Simulation summary

With r2SCAN+rVV10, we obtain for a ruthenium(0001)/titanium diboride (0001) junction a work of separation of 5.88 J/m², a shortest distance across of 2.45 Å and a contact potential of 0.354 eV.